Calculated properties

[PBE] YNiBN (P4/nmm): shear modulus G = 102 GPa, modulus of elasticity in tension = 258 GPa
[r2SCAN+rVV10] Ba1 H1 P1 (P21/m): enthalpy of formation = -0.92 eV per atom